Calculated properties

4H-SiC, complex of a B substitutional on C and a B substitutional on C, 4H polytype, charge -1, spin 1/2, on the quasi-cubic site of C and the quasi-cubic site of C, about Cs symmetry by hybrid DFT (HSE06) -> total spin population on the B atoms 0.47 electrons, total spin population on the C atoms 0.26 electrons, total spin population on the Si atoms 0.27 electrons
α-quartz SiO2 in No. 154, complex of a B substitutional on Si and a P substitutional on Si, charge state +1, total spin 1/2, approximate point group C1 by DD-PBE0 on HSE06 geometries -> total spin population on the B atoms -0.02 electrons, total spin population on the O atoms 1.03 electrons, total spin population on the P atoms 0.00 electrons, total spin population on the Si atoms 0.00 electrons
diamond cubic Si in Fd-3m, interstitial B, charge 0, spin 1/2, about Cs symmetry by DD-PBE0 on HSE06 geometries (remark: this charge is never the stable one) -> total spin population on the B atoms 0.32 electrons, total spin population on the Si atoms 0.68 electrons
beta-Si3N4 in P63/m, B on Si's site next to a vacancy of N, charge +1, spin 1/2, on the N site with 3 Si at a mean 1.73 Å, about Cs symmetry by PBEsol on HSE06 geometries (remark: this charge is never the stable one) -> total spin population on the B atoms 0.02 electrons, total spin population on the N atoms 0.37 electrons, total spin population on the Si atoms 0.61 electrons
zinc-blende SiGe in F-43m, B on Ge's site next to interstitial H, an ordered alloy, charge -1, spin 1/2, about C3v symmetry by PBEsol on HSE06 geometries (remark: this charge is never the stable one; probably depends on the cell's size) -> total spin population on the B atoms 0.07 electrons, total spin population on the Ge atoms 0.26 electrons, total spin population on the H atoms 0.05 electrons, total spin population on the Si atoms 0.62 electrons
cubic BN, native B interstitial, spin-1/2 center with charge 0 and roughly C_2v symmetry by r2SCAN on HSE06 geometries -> total spin population on the B atoms 0.41 electrons, total spin population on the N atoms 0.59 electrons